Calculated properties

| compound | symmetry | case | method | surface energy γ [J/m2] |
|---|---|---|---|---|
| (10-10)-oriented NiAs-type chromium monotelluride surface | P63/mmc | 14.0 Å film | MACE-MPA-0 (machine-learned potential) | 0.46 |